Calculated properties

Compound	Space group	Method	K$_{0}$ [GPa]
CeRh$_{4}$Zn$_{3}$	No. 166	r2SCAN	165